r2SCAN+rVV10 gives amorphous Ta26.1Zn4.3O69.6 (remark: a learned potential made the glass) a material density of 7.395 g/cc, an elastic modulus of 91.0 GPa, a ⟨CN_cation⟩ of 5.51, an avg. bond length of 1.966 Å and a formation energy per atom (E_form) of -2.91 eV/atom.
r2SCAN+rVV10 gives amorphous germanium-arsenic-tellurium (29 at.% Ge, 5 at.% As and 66 at.% Te) (remark: a learned potential made the glass) a material density of 5.361 g/cc, an elastic modulus of 20.6 GPa, a mean coordination of 2.72, an avg. bond length of 2.671 Å and a formation energy per atom (E_form) of 0.0664 eV/atom.
DFT (r2SCAN) predicts that amorphous iron-germanium-phosphorus (71 at.% Fe, 12 at.% Ge and 17 at.% P) (remark: a learned potential made the glass) has a material density of 7.262 g/cc, a mean coordination of 11.8, an avg. bond length of 2.574 Å and a formation energy per atom (E_form) of -0.0743 eV/atom.
r2SCAN+rVV10 gives amorphous Sn61Zn39 oxide (remark: a learned potential made the glass) a material density of 6.366 g/cc, an elastic modulus of 119 GPa, a ⟨CN_cation⟩ of 5.39, an avg. bond length of 2.049 Å and a formation energy per atom (E_form) of -1.70 eV/atom.
DFT (r2SCAN) gives amorphous Zr4N (remark: a learned potential made the glass) a material density of 6.435 g/cc and a formation energy per atom (E_form) of -0.607 eV/atom.
r2SCAN+rVV10 predicts that amorphous gallium-germanium-arsenic-selenium (12 at.% Ga, 26 at.% Ge, 31 at.% As and 31 at.% Se) (remark: a learned potential made the glass) has a material density of 4.816 g/cc, an elastic modulus of 36.4 GPa, a mean coordination of 3.18, an avg. bond length of 2.462 Å and a formation energy per atom (E_form) of -0.140 eV/atom.
r2SCAN+rVV10 gives amorphous Ti16Zr9.7Si7.7O66.7 (remark: a learned potential made the glass) a material density of 3.862 g/cc, an elastic modulus of 97.6 GPa, a ⟨CN_cation⟩ of 5.28, an avg. bond length of 1.931 Å and a formation energy per atom (E_form) of -3.29 eV/atom.
r2SCAN+rVV10 predicts that amorphous Si36.1Ba4O26.9N32.9 (remark: a learned potential made the glass) has a material density of 3.146 g/cc, an elastic modulus of 142 GPa, a ⟨CN_cation⟩ of 4.34, an avg. bond length of 1.912 Å and a formation energy per atom (E_form) of -1.90 eV/atom.
r2SCAN+rVV10 gives amorphous Al20.2Si17.9O53.9N8.1 (remark: a learned potential made the glass) a material density of 2.858 g/cc, an elastic modulus of 129 GPa, a ⟨CN_cation⟩ of 4.19, an avg. bond length of 1.739 Å and a formation energy per atom (E_form) of -2.79 eV/atom.
DFT (r2SCAN) gives amorphous Ni44Fe29Zr15P12 (remark: a learned potential made the glass) a material density of 7.694 g/cc, a mean coordination of 12.0, an avg. bond length of 2.612 Å and a formation energy per atom (E_form) of -0.290 eV/atom.
r2SCAN+rVV10 gives amorphous germanium-antimony-selenium (50 at.% Ge, 11 at.% Sb and 39 at.% Se) (remark: a learned potential made the glass) a material density of 5.042 g/cc, an elastic modulus of 37.4 GPa, a mean coordination of 3.15, an avg. bond length of 2.523 Å and a formation energy per atom (E_form) of -0.0515 eV/atom.
r2SCAN+rVV10 predicts that amorphous Ga15.4Zn13.8Ge11.3O59.5 (remark: a learned potential made the glass) has a material density of 4.946 g/cc, an elastic modulus of 83.6 GPa, a ⟨CN_cation⟩ of 4.38, an avg. bond length of 1.892 Å and a formation energy per atom (E_form) of -1.79 eV/atom.